Calculated properties

BEEF-vdW gives the (101) surface of PdFeOTe (space group P4/nmm) (3.5 Å film) (remark: doubtful: the cells may differ in a second way, such as a distortion that only some of them made, so their differences needn't come from the stated change) a density of states within about 0.2 eV of the Fermi level of 0.767 states/eV per atom, a spin polarisation near the Fermi level of -19.82 % and a largest spin moment on one atom of 3.005 μB.

DFT-HSE06 gives Sb substituting for Zn (site 1 of 5) in MgZn5SSe5 (space group Cm) (1 in 15) a substitution energy of 3.33 eV.

WC gives ordered Rb0.5Li0.5Cl(100) surface (space group P4/nmm) (4.7-Å-thick slab) an ionization energy of 6.32 eV.

DFT-HSE06 gives Au2AgZn4(10-11) surface (space group R-3m) (7.4-Å-thick slab) (remark: doubtful: it includes the strain energy of another functional's geometry) a surface energy of 0.97 J/m².

DFT (LDA) gives In3PAs2 (space group P-3m1) a density of states within about 0.4 eV of the Fermi level of 0.477 states/eV per atom.

HISS predicts that ordered MnAl1.5Ga1.5 (space group C222) has a density of states within about 0.4 eV of the Fermi level of 0.331 states/eV per atom, a spin polarisation near the Fermi level of -11.43 % and a largest spin moment on one atom of 4.245 μB.

DFT-HSE06 predicts that Zr3SiO(100) surface (space group Cmcm) (3.5-Å-thick slab) has a calculated band gap of 0.00 eV.

LAK gives the (10-10) surface of ScAgSe2 (space group P-3m1) (13.4 Å film) (remark: doubtful: it includes the strain energy of another functional's geometry) a surface energy of 0.54 J/m².

rVV10 gives HfTaS2Se2 (space group Cm) a volume of 22.7 Å³ per atom.

DFT-HSE06 gives the (100) face of cobalt phosphoselenide (CoPSe) (space group Pca21) (11.0-Å-thick slab) an ionization energy of 5.56 eV.

DFT (LDA) gives a 2D sheet of silicon monotelluride (SiTe) (space group P-3m1) (thickness of 4 layers) a density of states within about 0.2 eV of the Fermi level of 0.111 states/eV per atom.

DFT-PBEsol gives Ca2ZnGa6(110) surface (space group C2/m) (10.1-Å-thick slab) a density of states within about 0.2 eV of the Fermi level of 0.390 states/eV per atom.

DFT-r2SCAN gives a 2D sheet of SnPt2Se6 (space group P-31m) (layer count 1) an ionization energy of 6.10 eV.

DFT-HSE06 predicts that the (110) surface of MgZn2Te3 (space group C2221) (11.8 Å film) has an ionization energy of 6.14 eV.

HISS gives Ca3In3Sn2(110) surface (space group Cmcm) (8.7-Å-thick slab) a density of states within about 0.2 eV of the Fermi level of 0.519 states/eV per atom.

vdW-DF-C09 gives CdZn4Se3Te2(010) surface (space group Imm2) (6.3-Å-thick slab) (remark: doubtful: it includes the strain energy of another functional's geometry) a surface energy of 0.53 J/m².

DFT-PBEsol gives Cu2SiSSe2(100) surface (space group Cmc21) (17.0-Å-thick slab) a surface energy of 0.17 J/m².

MACE-MPA-0 (machine-learned potential) predicts that WRu2Pt (space group Cmcm) has a formation energy of -0.19 eV per atom.

DFT-HSE06 predicts that Te substituting for Se (5-fold site) in Pd3Se4 (space group P-1) (1 in 20) has a density of states within about 0.4 eV of the Fermi level of 0.369 states/eV per atom.

SevenNet-0 (machine-learned potential) gives the V_Y^{×} defect in lanthanum yttrium oxide (LaYO3) (space group P-6m2) (30-atom simulation cell, with respect to the elemental phases) a formation energy of 11.21 eV.

DFT-PBEsol predicts that the Cu_Au^{×} defect in Pd5Au2Cu (space group I4/mmm) (cell size N_atoms = 32) has a density of states within about 0.4 eV of the Fermi level of 1.080 states/eV per atom.

DFT-PBEsol predicts that AuAsTe (space group P-1) has a lattice constant a of 4.085 Å, a lattice constant b of 5.917 Å, a lattice constant c of 6.655 Å, a density of 9.181 g/cm³, a mean distance to the nearest neighbour of 2.579 Å and a shortest distance between two atoms of 2.512 Å.

BLYP gives CsRbAuP (space group Ama2) a volume of 36.6 Å³ per atom.

DFT-PBEsol predicts that Zn3Se2Te (space group I-4m2) has a bulk modulus of 59 GPa.